First-principles data

We ran r2SCAN molecular dynamics on the recoil ejection of Mo from the surface of bare Mo(100) surface (kick at 25° to the outward normal, random open azimuth, to the outermost Mo (tied to the surface by 9 Mo-Mo bonds), 0.79 nm² in-plane cell, 0 K) (remark: this method missed its lab check on differences between elements' cohesive energies; a weaker kick sends it skimming sideways, and might free it in the end; from the kinematics of one elastic head-on hit from behind, so not a sputtering threshold) and found that its minimum He ion energy needed to transfer the threshold recoil energy is 55.1 eV, its minimum Ne ion energy needed to transfer the threshold recoil energy is 14.8 eV, its minimum Ar ion energy needed to transfer the threshold recoil energy is 10.2 eV, its minimum Kr ion energy needed to transfer the threshold recoil energy is 8.51 eV, its minimum Xe ion energy needed to transfer the threshold recoil energy is 8.68 eV and its lowest primary electron energy able to impart the threshold recoil is 289 keV.
We ran r2SCAN molecular dynamics on the recoil ejection of Si from the surface of α-cristobalite SiO2(101) with 4.9 single silanols per nm², then modified (OH replaced by Cl: 1.2 per nm²) (Si recoil perpendicular to and away from the surface, site 2.77 Å below the outermost atom, 4 Si–O surface bonds, cell area 1.63 nm², 0 K) (remark: not checked against measurements; it probably has to squeeze past another atom; from the kinematics of one elastic head-on hit from behind, so not a sputtering threshold) and found that its minimum He ion energy needed to transfer the threshold recoil energy is 68.0 eV, its minimum Ne ion energy needed to transfer the threshold recoil energy is 30.5 eV, its minimum Ar ion energy needed to transfer the threshold recoil energy is 30.6 eV, its minimum Kr ion energy needed to transfer the threshold recoil energy is 39.5 eV, its minimum Xe ion energy needed to transfer the threshold recoil energy is 51.1 eV and its lowest primary electron energy able to impart the threshold recoil is 295 keV.
We ran r2SCAN molecular dynamics on the recoil ejection of O from the surface of reconstructed clean m-ZrO₂(001) surface (O knocked outward at 0° to the surface normal, no atom higher, 2 O-Zr bonds to the substrate, 1.07 nm² supercell at 0 K) (remark: not checked against measurements; from the kinematics of one elastic head-on hit from behind, so not a sputtering threshold) and found that its minimum He ion energy needed to transfer the threshold recoil energy is 15.6 eV, its minimum Ne ion energy needed to transfer the threshold recoil energy is 10.1 eV, its minimum Ar ion energy needed to transfer the threshold recoil energy is 12.2 eV, its minimum Kr ion energy needed to transfer the threshold recoil energy is 18.5 eV, its minimum Xe ion energy needed to transfer the threshold recoil energy is 25.8 eV and its lowest primary electron energy able to impart the threshold recoil is 68.3 keV.
When the recoil ejection of Si from the surface of β-Si₃N₄(10-10), initially bare, with 2 N replaced by 3 O at 6.0 per nm² (Si recoil perpendicular to and away from the surface, site 2.42 Å below the outermost atom, 4 Si–O surface bonds, cell area 1.32 nm², 0 K) is calculated with r2SCAN molecular dynamics (remark: not checked against measurements; it probably has to squeeze past another atom; from the kinematics of one elastic head-on hit from behind, so not a sputtering threshold), the minimum He ion energy needed to transfer the threshold recoil energy is 58.4 eV, the minimum Ne ion energy needed to transfer the threshold recoil energy is 26.2 eV, the minimum Ar ion energy needed to transfer the threshold recoil energy is 26.3 eV, the minimum Kr ion energy needed to transfer the threshold recoil energy is 33.9 eV, the minimum Xe ion energy needed to transfer the threshold recoil energy is 43.9 eV and the lowest primary electron energy able to impart the threshold recoil is 260 keV.